Simulation summary

When the aqueous equilibrium [Ru(C2H3O2)(H2O)5]²⁺ + C2H3O2⁻ ⇌ [Ru(C2H3O2)2(H2O)4]⁺ + H2O (ligand, in any protonation state: acetate) is calculated with ωB97M-V/SMD//B3LYP-D4 with no outer waters (remark: this method missed its lab check; the method's mean absolute error on like measurements is 8.1 log units), the base-10 logarithm of the binding constant K at 25 °C is 12.7 and the standard-state reaction Gibbs free energy (25 °C) is -72.3 kJ/mol. We ran r²SCAN on O at the Rh/β-Si3N4 coincidence phase boundary, (111) plane of Rh against (0001) plane of β-Si3N4 (one solute per 1.56 nm² of interface, lattice-matched at 25:3 surface cells with a 30° twist, mismatch strain of 2% and 2% taken up by Si3N4) (remark: not checked against measurements; an idealized interface, with no sites tried inside the Si3N4; the host has moments that may be an artifact; includes a transfer of charge that parted faces wouldn't have) and found that its ΔEFS of an interstitial solute, bulk Rh site to Si3N4 fracture surface (negative if bound) is -2.01 eV. We ran r²SCAN+rVV10 on a stack of amorphous Al2O3 on monolayer WSe2 (interface 1) (remark: one small model of the interface; the same calculation in HSE06 missed its lab check) and found that its valence band offset (VBM of monolayer WSe2 less that of amorphous Al2O3) is 1.76 eV and its conduction band offset (CBM of amorphous Al2O3 less that of monolayer WSe2) is 1.12 eV. We ran r²SCAN ΔSCF on r²SCAN+rVV10 geometries on a surface Ti atom (bonded to H and 8 Si, and to C and In of the adsorbate; level with the adsorbate-free surface's top heavy atom) beside reacted InMe3 (split into C2H6In (on Si and Ti) and CH3 (on Si)) on bare TiSi2 (001) substrate (C54 phase) (surface coverage 0.64 nm⁻²) (remark: its lab check passed, but had no case like this; the thin slab distorts; the surface is metastable, as it has a lower form; its calibration, in a metal, may not carry over; other products may be lower) and found that its Ti 2p3/2 core-level binding energy relative to EF (calibrated against one experimental peak) is 454.04 eV. We ran HSE06 + Boltzmann transport with a constant mean free path on A15 SnTa3 (r2SCAN-relaxed structure) (remark: not checked against measurements) and found that its transverse orbital magnetoresistance ratio averaged over three axes for field times mean free path of 100 T nm is 1.2 %, its transverse orbital magnetoresistance ratio averaged over three axes for field times mean free path of 1000 T nm is 40 %, its orbital Δρ/ρ (B ∥ I, three-axis average, Bℓ = 100 T nm) is 0.24 % and its orbital Δρ/ρ (B ∥ I, three-axis average, Bℓ = 1000 T nm) is 4.9 %. When the band of the rock of NH2 bonded to Si (4 modes per cell) on Si(100)-(2×1) surface made up of H–Si–Si–NH2 dimers with all NH2 groups on one side of the row (supercell cross-section 1.2 nm²) is calculated with rev-vdW-DF2 (remark: not checked against measurements), the per-cell infrared absorption intensity for light polarized normal to the surface is 0.9 km/mol. When the gas-phase reaction HfMe(OMe)3 → HfMe(OMe)2 + OMe is calculated with CCSD(T)//PBE0-D3(BJ) (remark: not checked against measurements), the bond dissociation enthalpy (BDE) at 298 K is 524.8 kJ/mol. We ran PBEsol on Pca2_1 HfO2:Y with 6.25% Y on the cation sublattice and 1.56% compensating plus 3.12% uncompensated V_O on the O sublattice (no applied stress, one quasirandom Hf30Y2O61 supercell, single-domain homogeneous reversal, Pbcm-mediated, O crossing from one side of the cation planes to the other) (remark: the same calculation in r2SCAN+rVV10 missed its lab check; an electronic state is unsure; real films switch at far lower fields) and found that its intrinsic coercive field from the maximum slope of the switching path, forward is 18.7 MV/cm and its intrinsic coercive field for backward switching, from the steepest slope of the energy path is 17.4 MV/cm. When CaAl4 (I4/mmm, No. 139) is calculated with HSE06 (remark: not checked against measurements), the resistivity–mean free path product for transport along a, constant-λ approximation is 15.3 ×10⁻¹⁶ Ω m², the resistivity–mean free path product for transport along c, constant-λ approximation is 40.8 ×10⁻¹⁶ Ω m² and the ρλ averaged over directions at constant λ is 19.3 ×10⁻¹⁶ Ω m². We ran PBE0-D3(BJ)//ωB97X-D3(BJ) on the reaction CF3OH(g) + e⁻ → CF2OH(g) + F⁻(g) (parent molecule: trifluoromethanol) (remark: not checked against measurements) and found that its 0 K thermochemical limit for the reaction is 2.08 eV. When the unimolecular decomposition of AlH3(NH3)(g) to AlH2(NH3)(g) and H(g) is calculated with PBE0-D3(BJ)//ωB97X-D3(BJ) (remark: not checked against measurements), the bond dissociation energy at 0 K is 3.53 eV. When Mn-doped Σ9 (114)[1-10] symmetric tilt grain boundary of fcc Cu (one solute per 1.08 nm² of boundary area) is calculated with RPBE (remark: the same calculation in r2SCAN missed its lab check), the E_seg,min (from a bulk Cu substitutional site, negative if bound) is -0.19 eV. When polar orthorhombic Hf0.5Zr0.5O2 (space group 29) with cation-site Ca at 3.12% and compensating O vacancies on 1.56% of the O sublattice ((001) thin film, in-plane biaxial strain -2%, one Zr16Hf15CaO63 quasirandom supercell, homogeneous ferroelectric switching with the path passing through the tetragonal polymorph) is calculated with r²SCAN+rVV10, the V/N_cation at the transition state is 32.74 Å³ and the computed energy band gap (at the transition state) is 4.36 eV. When the reaction [C11H19O2]* + Ru(tmm)(CO)3 → [C11H19O2]Ru(tmm)(CO)2* + CO (Ru(tmm)(CO)3 = tricarbonyl(trimethylenemethane)ruthenium) at a full inhibitor layer of 2,2,6,6-tetramethyl-3,5-heptanedione (enol) (bound by Hthd → C11H19O2* + ½ H2; 1.9 per nm²) on bare ruthenium(0001) (simulation cell cross-section 1.57 nm²) is calculated with rev-vdW-DF2//r²SCAN+rVV10 (remark: not checked against measurements), the reaction energy from the separated reactants to the adsorbed products is 1.49 eV and the ΔEr for non-interacting reactants going to non-interacting products is 1.69 eV. We ran r²SCAN on an O vacancy decorated with NH near the interface of amorphous HfO2 on amorphous In2O3 (0.6 Å into the a-In2O3 from interface 1) (remark: one site in one model; not checked against measurements) and found that its BE relative to a free NH radical (positive = bound), charge state +1 initial and final is 3.16 eV and its BE relative to a free NH radical (positive = bound), charge state 0 initial and final is 4.08 eV. We ran PW6B95-D3(BJ)//ωB97X-D3(BJ) on the reactant complex of the gas-phase addition Nb((CH3)3CN)(N(CH3)2)3 + HCl → Nb((CH3)3CNH)(N(CH3)2)3Cl (singlet) (remark: not checked against measurements) and found that its enthalpy minus the summed enthalpies of the isolated reactants, all at 298 K is -30.4 kJ/mol. We ran harmonic transition-state theory on RPBE//rev-vdW-DF2 on the step in which adsorbed RhH(CO)4 and adsorbed O react to give adsorbed RhH(CO)3 and adsorbed CO2 on Rh(111) (remark: a bond is so stretched that an adsorbate may be little more than its pieces; the barrier may be far too high, as the path may not begin at the reactant's lowest pose; only an estimate, as no saddle converged) and found that its log10(kf/s⁻¹) at 200 °C, per site at unit coverages is -1.0, its log10(kf/s⁻¹) at 300 °C, per site at unit coverages is 1.5 and its log10(kf/s⁻¹) at 400 °C, per site at unit coverages is 3.2. When the gas-phase dissociative ionization e⁻ + Sb(OEt)3 → Sb(OEt)2⁺ + OEt + 2 e⁻ is calculated with PBE0-D3(BJ)//ωB97X-D3(BJ) (remark: not checked against measurements; a structure keeps a stray imaginary mode), the 0 K thermochemical limit for the reaction is 9.84 eV. When t-ZrO2 (space group P42/nmc) co-doped with 6.25% Al and 6.25% Ga on cation sites plus 3.12% compensating V_O per O site (zero pressure, one Zr28Al2Ga2O62 SQS) is calculated with PBEsol (remark: the same calculation in r2SCAN+rVV10 missed its lab check; the polar phase is strongly distorted; the tetragonal cell is distorted, and is tetragonal only on average), the energy relative to the polar o-phase (Pca2_1) is -23.9 meV per formula unit. When an extra Ca atom in amorphous SiO2 of ordinary density, built by bond switching (charge 0, mean over cells' lowest sites) is calculated with PBEsol on r²SCAN geometries (remark: not checked against measurements; the glass is a bond-switching model), the solution energy relative to bulk Ca is -0.70 eV and the formation energy with μ_Ca set to the energy of an isolated Ca atom is -2.81 eV. When Cl on O's site in amorphous In2O3 is calculated with HISS (remark: a learned potential made the glass; not checked against measurements; the sites that gave a value needn't be typical), the standard deviation over sites of the reaction energy for filling the O vacancy from ½Cl2 (charge 0 when empty, +1 when filled, Fermi level at the CBM) is 0.33 eV and the standard deviation over sites of the reaction energy for filling the O vacancy from ½Cl2 (charge +2 when empty, +1 when filled, Fermi level at the CBM) is 0.25 eV. We ran rev-vdW-DF2 on Al–F bond cleavage in Al(N(CH3)2)2F* to give Al(N(CH3)2)2* and F* on the Al-terminated (100) surface of RuAl (remark: this method missed its lab check) and found that its activation energy from the adsorbed reactant is 1.18 eV and its Ea,app (from the gas-phase reactant) is -2.24 eV. When a Si atom (bonded to 4 N at 1.71 to 1.81 Å; 2.4 Å from the defect's centre; 1.6 Å into the amorphous Si3N4 from the interface) at interstitial H (charge +1; 1.5 Å into the amorphous Si3N4 from the interface) in a stack of Si3N4/Si(001) is calculated with r²SCAN ΔSCF on HSE06 geometries (remark: atoms' shifts narrowly missed their lab check; one small model of the interface; the frozen core made Si's shifts 12% too large in test molecules; includes this model's interface dipole), the Si 2p core-level shift relative to the mean binding energy inside defect-free Si is 3.58 eV. When an ordered monolayer of the thiol C6HF5S (R-SH → RS* + H*, R = pentafluorophenyl, H* on a surface anion) on bare (111)-oriented Cu2O surface (Γ = 3.23 molecules nm⁻², 2/cell) is calculated with rev-vdW-DF2 (remark: a non-stoichiometric surface may be more stable; the molecules pull a cation off the surface, and may etch it), the average number of molecule–surface bonds is 2 per molecule and the mean bond length between adsorbate S and surface Cu is 2.19 Å. When Zr on Sc's site at the coherent twin boundary on (111) in Al3Sc (scandium trialuminide) (Pm-3m, No. 221) is calculated with r²SCAN, the QTAIM charge of Zr in the site adjacent to the fault plane is 0.90 e, the dNN(Zr), site closest to fault plane is 2.891 Å, the QTAIM charge of Zr at a site remote from the fault is 0.84 e, the dNN(Zr) far from the fault is 2.899 Å and the relaxation volume Ω_rel in the bulk-like region distant from the fault is -0.2 Å³. When NMe3 adsorbed on bare NiSi(010), in the setting Pnma, whose b is the shortest axis (non-dissociative adsorption, θ = 0.89 nm⁻²) is calculated with r²SCAN+rVV10 (remark: the thin slab distorts), the substrate deformation energy E_def,sub is 0.12 eV, the deformation energy of the adsorbate is 0.07 eV, the interaction energy of the deformed adsorbate and surface is -1.69 eV and the change in nonlocal dispersion energy on adsorption is -0.43 eV. When the F-vacancy pair (F_{i}–V_{Ge}) in zincblende Si0.5Ge0.5 (chemically ordered alloy, most stable configuration at every charge state) is calculated with r²SCAN (remark: not checked against measurements), the lowest principal elastic dipole moment at charge -2 and EF = Ev (positive sign: defect expands the lattice) is -7.6 eV, the middle eigenvalue of the elastic dipole tensor, charge state -2, EF at the valence band maximum (positive for lattice expansion) is -0.8 eV and the largest elastic dipole eigenvalue at charge -2, Fermi energy at the valence-band maximum (positive if the lattice expands) is 4.1 eV. We ran ωB97M-V//ωB97X-D3(BJ) on the gas-phase dissociation tBu-dad⁻ → (CH3)3CNCHCHNC(CH2)(CH3)2 + H⁻ (parent molecule: 1,4-di-tert-butyl-1,4-diazabutadiene) (remark: not checked against measurements) and found that its dissociation energy (T = 0 K) is 3.75 eV. When ordered Mg0.5Zn0.5Ag (Fm-3m, No. 225) is calculated with r²SCAN (remark: not checked against measurements), the (ħω_p)² is 79.8 eV². We ran CCSD(T)//ωB97X-D3(BJ) on the gas-phase dissociative electron attachment e⁻ + SnMeI2 → SnMeI⁻ + I (remark: not checked against measurements) and found that its 0 K thermochemical limit for the reaction is -0.05 eV. When the intermediate in the aqueous cleavage of the Si-O bond of SiH(OH)2-OSiH3 (a cluster model of hydrogen silsesquioxane) by water (3 further explicit waters, in pure water, associative path; at this point: adduct) is calculated with B3LYP-D4/C-PCM, the Si–O distance to the leaving group is 1.829 Å. When Zn_{i} migration in TiC (titanium monocarbide) (Fm-3m, No. 225) is calculated with PBEsol on r²SCAN geometries (remark: not checked against measurements), the migration barrier in all three dimensions is 2.98 eV, the transition-state solution energy of Zn, highest saddle, vs. elemental bulk Zn is 8.62 eV, the energy of the true interstitial relative to the lowest-energy configuration, in which it occupies a host site is 1.25 eV and the direct interstitial hopping barrier (no intermediate substitutional configuration) is 1.73 eV.